Calculated properties

Crystal & Space group & System & Functional & Remark & Result \\
\hline
BaSiBr6 & Fm-3m & - & PET-MAD-S 1.6 (machine-learned potential) & - & lowest optical phonon at the zone centre (negative if imaginary) -38.20 cm⁻¹ \\
Ta4InC2As & P-6m2 & - & AM05 & - & density of states within about 0.2 eV of the Fermi level 0.381 states/eV per atom \\
KVBr6 & F-43m & - & r²SCAN & doubtful & hole mass (harmonic mean over directions) 1.180 m_e \\
Hg3S2Se & P63mc & biaxially strained by +1% in the (0001) plane & r²SCAN & - & volume 28 Å³ per atom \\
C4HN5 & P21/c & +0.5% uniaxial strain along [100] & r2SCAN+D3(BJ) & - & longest distance from H to its first shell of neighbours 1.023 Å \\
Cr3Sn & Pm-3n & - & PET-OMat-S (machine-learned potential) & - & volume 14 Å³ per atom \\
HfTa2Fe3 & P4/mmm & lattice fixed to that of NbTa2Fe3 & r²SCAN & - & elastic constant C13 133.7 GPa; elastic constant C33 344.7 GPa; elastic constant C44 80.11 GPa; largest spin moment on one atom 1.451 μB; Poisson's ratio (Hill average) 0.309; longitudinal speed of sound in a polycrystal 4.909 km/s \\
CsSrH3 & Pm-3m & uniaxial [001] strain of -1% & GGA-PBEsol & - & lowest optical phonon at the zone centre (negative if imaginary) 64.95 cm⁻¹; mean electronic relative permittivity 3.464; long-wavelength refractive index (mean over directions) 1.861; birefringence (extraordinary less ordinary index) -0.002 \\